## rhombohedral ordered AlAs0.5Sb0.5 in R3m, [11-20] axis strained uniaxially by +2%
SevenNet-0 (machine-learned potential) results
strain energy Es: 1.812 meV per atom
stress along the uniaxial loading direction (positive for tension): 1.091 GPa

## tetragonal Sr2HfTiO6 in P4/mmm
r2SCAN results
volume: 13.0 Å³ per atom

## trigonal Sn2HgSe3 in P-3m1
PBE results
D_calc: 7.106 g/cc
average nearest-neighbor distance ⟨dNN⟩: 2.863 angstrom
length of lattice vector a: 8.174 angstrom
c-axis lattice parameter: 5.451 angstrom
average distance from the Sn site to its first coordination shell: 2.868 angstrom

## fcc Ti
BLYP results
density of states within about 0.2 eV of the Fermi energy: 1.797 states/eV per atom
mean Fermi speed: 3.363 10⁵ m/s
polycrystalline shear modulus in the Voigt-Reuss-Hill approximation: 32.52 GPa
Hill-averaged Young's modulus: 88.65 GPa
elastic modulus C11: 128.4 GPa
elastic modulus C12: 97.86 GPa
experiment: Ti (P63/mmc): shear modulus = 43.8 GPa (293 K), Young's modulus = 106 GPa (99.8-99.9% pure)

## rhombohedral RuIr3O8 in R-3, +3% isotropic strain within the (11-20) plane
LDA results
remark: doubtful
density of states within about 0.4 eV of the Fermi energy: 0.627 states/eV per atom

## rhombohedral ordered Mg0.2Zn0.8O in R3m, +4.5% isotropic strain within the (0001) plane
PBE results
volume: 13.1 Å³ per atom

## hexagonal ordered Ta0.5Nb0.5C in P-6
PBE results
density of states within about 0.4 eV of the Fermi energy: 0.524 states/eV per atom

## monoclinic ordered Ge0.375Si0.625 in Cm, [100] axis strained uniaxially by -0.75%
GFN1-xTB (tight binding) results
volume: 22.7 Å³ per atom

## tetragonal PbTiO3 in P4mm, [001] axis strained uniaxially by +1.6%
PBE results
lowest optical-branch frequency at the BZ center (negative for an imaginary mode): 93.62 cm-1
average high-frequency dielectric constant: 6.069
static refractive index n(0) averaged over directions: 2.463
optical birefringence (extraordinary minus ordinary): -0.055
experiment: unstrained PbTiO3 (P4mm): electronic permittivity = 6.25; unstrained PbTiO3 (tetragonal, P4mm): refractive index = 2.75 (at 589 nm)

## tetragonal SrMnSbF in P4/nmm
PBEsol results
total magnetic moment per atom: 0.00 Bohr magnetons per atom

## orthorhombic Cd3BeSe4 in Cmmm
vdW-DF-cx results
theoretical bandgap energy: 0.00 eV

## tetragonal Pb3SnS4 in P4/mmm, +0.8% isotropic strain within the (110) plane
PET-OMat-S (machine-learned potential) results
volume: 26.9 Å³ per atom